Within DFT-r2SCAN, Al7As6Sb (space group I-4m2) (remark: doubtful) is found to have a hole mass (harmonic mean over directions) of 0.323 m_e.